We ran r²SCAN+rVV10 on the reaction Hf-O + H2O → Hf-OH + H-O of one molecule with one Hf-O bond in HfSiO₄ (amorphous) (before reaction, with the molecule by one 2.1 Å bond chosen for a low TS, which joins the attacked Hf (5 O neighbours) and the leaving O (3 Hf neighbours, at 97° and 108° to the bond)) (remark: a learned potential made the glass) and found that its distance between the attacked Hf and the leaving O is 2.21 Å, its distance of the molecule's oxygen atom from the attacked hafnium atom is 2.18 Å, its distance d(O–H) between the molecule's O and the H being transferred is 0.97 Å and its O(leaving)–H(transferred) distance is 2.23 Å.
When the reaction Hf-O + NH3 → Hf-NH2 + H-O of one molecule with one Hf-O bond in HfO₂ (amorphous) (at one 1.92 Å bond picked for a low transition state and for a low product, with the attacked Hf bonded to 7 O, and the leaving O to 2 Hf at an angle of 113° to the bond, in the product) is calculated with r²SCAN+rVV10 (remark: a learned potential made the glass; other bonds change too; the attacked bond doesn't fully break), the distance between the attacked Hf and the leaving O is 2.09 Å, the distance of the molecule's nitrogen atom from the attacked hafnium atom is 2.23 Å, the distance d(N–H) between the molecule's N and the H being transferred is 2.48 Å and the O(leaving)–H(transferred) distance is 0.97 Å.